Compound, Space group, System, Theory, Remark, Result
platinum dialuminide, Fm-3m, "fluorite structure, [100] tension at a constant hydrostatic pressure of 4 GPa, other stress components relaxed, stress and strain relative to the hydrostatic state", RPBE, not checked against measurements; in r2SCAN an instability sets in before the peak, ideal tensile strength (first maximum of the true stress) 36.7 GPa; critical engineering strain εc at peak tensile stress 55 %
carbon, Fd-3m, Zn in an interstitial position, r²SCAN with HSE06 band edges, a lower state may be missing; an unsure finite-size correction; the host's gap may be too narrow, charge-state transition level (0/2+) referenced to the VBM 1.35 eV; charge-state transition level (0/2+) under the CBM 3.95 eV
amorphous indium-gallium oxide (1:2 In:Ga), -, "Ga atom (with a share of the trapped electrons; neighbours O at 1.87, 1.89 and 1.91 Å; nearest metal Ga at 2.53 Å; 2.46 Å from the defect) at interstitial H (charge -1; as a hydroxyl; nearest metals Ga at 2.5 Å, Ga at 2.6 Å, In at 2.6 Å, Ga at 2.8 Å and In at 2.8 Å)", HSE06 ΔSCF on r²SCAN geometries, "not checked against measurements; a learned potential made the glass; metals trap two of the electrons, and in HSE06 such forms are almost never as stable as charge +1; includes a lasting rearrangement of the glass; without the cell's charged background, about 0.2 eV higher per unit of positive charge", Ga 2p core-level binding energy shift relative to the Ga average in the defect-free film -0.53 eV
bare AlN(10-10), -, "surface N atom (bonded to 4 Al; 0.1 Å below the adsorbate-free surface's top heavy atom) beside the adsorbed product of the step TiCl4 → TiCl3* + Cl*, coverage 1.08 per nm²", PBEsol ΔSCF on r²SCAN+rVV10 geometries, "its lab check passed, but had no case like this; the product may have lower forms", "N 1s BE (vs. E_vac of the adsorbate-free surface, one-point calibration to experiment) 401.27 eV; ΔBE(N 1s) vs. the substrate peak -0.08 eV"
initially clean Al(110) with 1.1 Cl atoms added per nm², -, "recoil ejection of Cl from the surface, individual trajectory of chlorine recoiling perpendicularly outward from the very top of the slab, initial kinetic energy 4.867 eV, 1 Cl–Al bond to the surface, 0 K, 0.90 nm² cell", r²SCAN molecular dynamics, the fragment may still share charge with the slab where its flight was stopped, perpendicular kinetic energy E⊥ of Cl at 10.24 fs 4.10 eV; perpendicular kinetic energy E⊥ of Cl at 22.39 fs 3.04 eV; perpendicular kinetic energy E⊥ of Cl at 36.6 fs 2.19 eV; perpendicular kinetic energy E⊥ of Cl at 50.4 fs 1.66 eV; perpendicular kinetic energy E⊥ of Cl at 69.62 fs 1.21 eV; perpendicular kinetic energy E⊥ of Cl at 91.81 fs 0.95 eV
titanium disilicide, Fddd, "Zr randomly substituted for Ti, 6.2 defects per 100 lattice sites, i.e. 19% of the Ti sublattice", DFT (PBEsol), -, typical Zr–Zr NN distance 4.25 Å; typical shortest Zr–Ti distance for each Zr atom 3.19 Å; typical shortest Zr–Si distance for each Zr atom 2.61 Å; typical Ti–Ti NN distance 3.20 Å; typical shortest Ti–Si distance for each Ti atom 2.54 Å; typical Si–Si NN distance 2.52 Å
an N vacancy near the interface of SiO2 on Si3N4 (model 2), -, "2.2 Å into the amorphous Si3N4 from interface 2, at a site bonded to 3 Si", HISS, one site in one model; shallow levels aren't counted; the defect moves or rebonds away from this site, stable charge state at the a-Si3N4 VBM 3 e; defect charge state with the Fermi level at the conduction band edge of amorphous Si3N4 -3 e
low-density SiO2 glass, -, "reaction Si-O + H2 → Si-H + H-O of one molecule with one Si-O bond, at one Si–O–Si linkage of 134°, 1.64 Å breaking bond selected for a low-energy final state, target Si bonded to 4 O, leaving O to 2 Si", rev-vdW-DF2 on r²SCAN+rVV10 geometries, not checked against measurements; the glass is a bond-switching model, energy of the molecular precursor state relative to the gas-phase molecule plus the empty glass -0.09 eV
H interstitial defect in amorphous Ga2O3, -, "structure 6, 180 atoms per cell", r²SCAN + transition-state theory, "a learned potential made the glass; the activation energy is too high, to judge by measurements", "defect diffusivity at 100 °C in charge state +1, as log10(D in cm²/s) -22.5; defect diffusivity at 200 °C in charge state +1, as log10(D in cm²/s) -18.1; defect diffusivity at 300 °C in charge state +1, as log10(D in cm²/s) -15.2; defect diffusivity at 400 °C in charge state +1, as log10(D in cm²/s) -13.2"
a free-standing (110) film of 8 cation layers cut from tetragonal (P42/nmc) ZrO2, -, "indexed on a 3.6 × 3.6 × 5.2 Å cell, with 2 × (O replaced by 2 F) on each face per 26 Å² cell", one-shot HSE06 on r²SCAN+rVV10 orbitals and geometries, not checked against measurements; the bare film is only metastable; it may have no barrier to the lower form; only metastable, "total-energy change per oxygen atom of the bare film replaced by 2 F, with uptake of HF and release of H2O (exothermic if negative) -2.531 eV; shift in bulk-based ionization potential from the bare-slab value (averaged over both surfaces) 0.08 eV"
reaction Ir(cod)(Cp)* → Ir(cyclo[CCH2CH2CHCHCH2CH2CH])(Cp)* + H* on Ir(211) precovered with 1.6 (Cp) per nm², -, "1.82 nm² cell, cod: 1,5-cyclooctadiene", harmonic transition-state theory on rev-vdW-DF2, "this method missed its lab check on clean surfaces' barriers; an adsorbate's ring lies on the surface, and has nearly left its metal; the barrier may be far too high, as the path may not begin at the reactant's lowest pose; may be too fast, as any rise to the separated fragments isn't counted", log10 of the forward rate constant in s⁻¹ at 200 °C 6.5; log10 of the forward rate constant in s⁻¹ at 300 °C 7.6; log10 of the forward rate constant in s⁻¹ at 400 °C 8.5
"hydroxylated monoclinic HfO2(-111), with 2.3 terminal OH and 2.3 bridging OH per nm²", -, "reaction O-AlEt2* + H2O → O-AlEt(OH)* + C2H6 (co-reactant's ligand exchange; following O-H* + AlEt3 → O-AlEt2* + C2H6; the grafted Al is bonded to one O and one OH of the surface), 1.31 nm² cell", r²SCAN+rVV10, -, "energy of the slab's highest occupied state with respect to vacuum after reaction and desorption of any gaseous byproduct -6.40 eV; energy of the slab's lowest unoccupied state relative to the vacuum level after reaction and removal of any gas-phase product -2.00 eV; outward dipole of the supercell after the reaction and removal of any gaseous by-product, minus that of the pre-reaction surface 0.11 e Å"
gaseous NbCl4(SMe), -, name: tetrachloro(methanethiolato)niobium, G0W0@ωB97X-D3(BJ)//ωB97X-D3(BJ), not checked against measurements, "ionization energy of occupied level 13, counted from the highest, degenerate levels grouped 20.7 eV; ionization energy of occupied level 14, counted from the highest, degenerate levels grouped 24.5 eV; ionization energy of occupied level 15, counted from the highest, degenerate levels grouped 24.8 eV; ionization energy of occupied level 16, counted from the highest, degenerate levels grouped 25.3 eV"
polar orthorhombic (Pca21) Hf0.5Zr0.5O2 with Ba on 3.12% of the cation sites and compensating vacancies on 1.56% of the O sites, -, "(111) film at -2% biaxial strain, one quasi-random Zr16Hf15BaO63 cell, lowest unconstrained path found for polarization reversal in 32 formula units", DFT-LDA, not checked against measurements, activation barrier for ferroelectric switching 29.6 meV per formula unit
amorphous indium gallium zinc oxide with an atomic ratio of In:Ga:Zn = 3:1:1, -, "O atom (neighbours Ga at 1.92 Å (which has 3 O), Zn at 1.96 Å (4 O), In at 2.06 Å (5 O), In at 2.31 Å (5 O); 2.42 Å from the defect) at an O vacancy with one H 2.9 Å away (charge 0; as H on metal; the missing O was bonded to 2 In, 1 Ga and 1 Zn; the metals nearest to the vacant site are Ga at 1.6 Å, In at 2.2 Å, In at 2.3 Å, Zn at 2.4 Å and Ga at 3.2 Å)", LAK on r²SCAN geometries, a learned potential made the glass; the structure isn't a minimum in HSE06; it may ionize in a larger cell; this form is never the stable one in HSE06, Ns↑ − Ns↓ in the atom's PAW sphere 0.007 electrons; p-projected spin density integrated over the atomic PAW sphere 0.071 electrons
reaction Ni(dmap)2* → Ni(CH3N(CH3)CH2C(CH3)O)(dmap)* + H* on Ni/Si-terminated NiSi(111) precovered with 3.9 I per nm², -, "1.54 nm² cell, dmap: 1-dimethylamino-2-propoxide", harmonic transition-state theory on RPBE//rev-vdW-DF2, "the saddle has no imaginary mode on a rigid slab; may be too fast, as any rise to the separated fragments isn't counted", log10 of the forward rate constant in s⁻¹ at 200 °C -8.7; log10 of the forward rate constant in s⁻¹ at 300 °C -4.8; log10 of the forward rate constant in s⁻¹ at 400 °C -2.0
the reaction SiH3N(CH3)2* → SiH2N(CH3)2* + H* on Ru/Si-terminated CsCl-type RuSi(110) precovered with 14.4 Si per nm², -, 0.97 nm² cell, RPBE//rev-vdW-DF2, the surface itself rearranges; it binds differently on the clean surface, "transition-state energy relative to that on the clean surface, both referenced to the gas phase 1.74 eV"
HfSiO4 (amorphous), -, "reaction Si-O + NH3 → Si-NH2 + H-O of one molecule with one Si-O bond, a single typical 1.62 Å bond between the attacked Si (bound to 4 O) and the leaving O (bound to 2 Si, bond angle 138°)", r²SCAN+rVV10, "barely checked against measurements; a learned potential made the glass; other bonds change too; probably about 0.2 eV too low, to judge by coupled cluster on molecules; the search is unsure in glasses with a metal", E(TS) − E(free molecule) − E(empty glass) 2.21 eV
H-terminated Ge(110) (one H per top Ge atom) with 8.8 H per nm² additionally adsorbed, -, simulation cell with a 1.36 nm² cross-section parallel to the surface, r²SCAN+rVV10, "a rebuilt layer, which a real surface needn't reach; this method missed its lab check on level shifts", surface-modification-induced change in vacuum level relative to the electrostatic potential at the slab center 0.06 eV
silicon carbide, P6_3mc, "6H, (0001)[2-1-10] shear, all other stress components relaxed", RPBE, the same calculation in r2SCAN missed its lab check, ideal shear strength τ_max (first peak of true stress vs. strain) 30.5 GPa
gaseous GeH2(GeH3), -, name: (germyl)dihydridogermanium, binary-encounter-Bethe (BEB) theory on G0W0 levels//ωB97X-D3(BJ), not checked against measurements, total cross section for ionization by electron impact at 10 eV 0.297 Å²; total cross section for ionization by electron impact at 12 eV 0.843 Å²; total cross section for ionization by electron impact at 15 eV 2.60 Å²; total cross section for ionization by electron impact at 20 eV 5.21 Å²; total cross section for ionization by electron impact at 30 eV 8.34 Å²; total cross section for ionization by electron impact at 50 eV 9.90 Å²
Si2H6 on fluorinated rutile SnO2(110) (4.7 terminal F and 4.7 bridging F per nm²), -, 0.78 intact molecules per nm², rev-vdW-DF2//r²SCAN+rVV10, "not checked against measurements; the gap nearly closes, so it's sensitive to the cell and method; depends on the slab's thickness; at best metastable, as a reacted form is lower in r2SCAN+rVV10", "adsorption energy, negative when adsorption is favourable -0.36 eV"
substitutional Zr on the Ta site in amorphous Ta50Si20N30, -, avg. over sites, PBEsol on r²SCAN geometries, not checked against measurements; a learned potential made the glass; sites were chosen for an easy hop of the host's atom, "binding energy with an adjacent tantalum vacancy, positive when binding is favorable 0.28 eV; activation energy of the vacancy hop relative to that of Ta itself (difference in barriers minus vacancy binding) -0.75 eV"
H-passivated Si(100)-2×1 surface made up of H–Si–Si–H dimers, -, "band of the rock of CH3 bonded to Si (the 3rd highest in wavenumber of 3 such; one mode per cell) at the reacting site after the step Si-H* + SiMe3(NMe2) → Si-SiMe3* + HNMe2, cell covering 1.2 square nanometres", rev-vdW-DF2, the product may have lower forms, ω_harm 663 cm⁻¹
ditantalum nitride, P-31m, "vacancy-assisted Zn migration, Ta sublattice, paired with V_Ta, rich limits at the elemental references or the onset of spontaneous vacancy formation, other compounds not considered", optB86b-vdW on r²SCAN geometries, the same calculation in r2SCAN missed its lab check; diffusion in real samples may be far faster, Ta-rich activation energy for diffusion via equilibrium vacancies 5.97 eV; N-rich activation energy for diffusion via equilibrium vacancies 4.42 eV
perovskite SrHfO3 supercell of 8 formula units with 1 Hf replaced by In and 1 H added interstitially, -, "lowest-energy configuration found, zero stress, space group P1, pseudocubic axes a ≤ b ≤ c, single-domain response at 0 K and constant strain", DFT (PBEsol), not checked against measurements, effective dielectric constant along the c axis over a ±1 MV/cm field range 31.9; induced polarisation along the c axis at 1 MV/cm 2.74 μC/cm2; stored energy density ∫E dP from 0 to 1 MV/cm along c 1.37 J/cm³
aqueous oxidation of the Si-As bond of SiF3-AsH2 (a cluster model of arsenic-doped silicon) by peracetic acid, -, "3 additional explicit water molecules, 1 M etchant, stepwise oxidation", r²SCAN-D4/SMD//B3LYP-D4, this method missed its lab check, "relative Gibbs energy of the pre-reactive complex (25 °C, separated reactants as zero) 32.5 kJ mol⁻¹; G(TS1) − G(separated reactants) for Si–O bond formation with H transfer at 25 °C 32.2 kJ mol⁻¹; Gibbs energy of the addition intermediate at 25 °C measured from the isolated reactants 11.9 kJ mol⁻¹; Gibbs free energy of TS2 (As–O bond formation, Si–As and O–O bond cleavage, H transfer) relative to the separated reactants at 25 °C 13.5 kJ mol⁻¹; G_rel of the product complex (25 °C, reference: infinitely separated reactants) -369.6 kJ mol⁻¹"
antiferrodistortive STO, -, "substitutional Ag impurity at the Ti site, total magnetic moment 1 μB for q = -2 and 0 μB for q = -3", HISS + one-dimensional multiphonon theory with HSE06 coupling, "depends on the cell's size; may include a distortion of the host itself; from an extrapolated curve; other routes probably dominate; such values missed their lab check badly, and real capture can be far faster", direct MPE hole capture cross section at 300 K (initial charge -3) 1.2e-20 cm²
"bare Ru(10-10) following iodine adsorption, 4.4 × 10¹⁴ cm⁻² I added", -, simulation cell with a 0.92 nm² cross-section parallel to the surface, r²SCAN+rVV10, from a provisional projection; r2SCAN+rVV10's magnetism here may be an artefact, "pre-modification mean ICOHP of the Ru-Ru back bonds that survive, at surface Ru that becomes bonded to 1 added I -1.64 eV; mean ICOHP of the intact Ru–Ru back bonds after modification, for surface Ru bonded to 1 added I -1.58 eV"
zinc-blende GaAs, F-43m, "Be on Ga's site next to O on As's site, charge -1, spin 1/2, about Cs symmetry, nucleus: As with 4 Ga at 2.44 to 2.46 Å, 2.46 Å from the atom with the most spin, mean of 2 alike", PBEsol on HSE06 geometries, this charge is never the stable one; the isotropic part lacks core polarization; in a test radical the isotropic part was over 25% off the all-electron value, isotropic hyperfine coupling to arsenic-75 68.7 MHz; ⁷⁵As anisotropic hyperfine constant b (A∥ = a + 2b) 11.7 MHz
W(110) with 14.2 Cl atoms per nm² coadsorbed with a pre-existing (2×1) half monolayer of O in three-fold hollow sites, -, "removal of one surface atom as WO2Cl2(g), simulation cell with a 1.13 nm² cross-section parallel to the surface", r²SCAN+rVV10, "not checked against measurements; a rebuilt layer, which a real surface needn't reach; an upper bound", "removal energy at the easiest site found, with any ligands taken from the surface 1.79 eV"
orthorhombic (Pca2_1) Hf0.5Zr0.5O2(001) ferroelectric capacitor with Cr(110) electrodes at zero bias, -, "8 cation planes thick, ordered alloy, bcc Cr strained to fit the film, abrupt single-domain model, polarization counted from cubic fluorite, polarized from bottom to top, with one O moved from the film's outermost layer into the electrode at the bottom interface, one per 79 Å², neutral cell, planes counted from the interface that the polarization points away from", r²SCAN+rVV10, not checked against measurements; the electrode is strained by up to 5.4%, defect-induced Δ(E_band − EF) in cation plane 7 -0.03 eV; defect-induced Δ(E_band − EF) in cation plane 8 0.00 eV